Computed values

Within r2SCAN+rVV10, CrPTeS₃ (No. 12) is found to have an electron effective mass of 0.72 m_e.
Na₃CeSm₂S₆ (No. 12) was studied in r2SCAN, where its electron effective mass equals 0.73 m_e.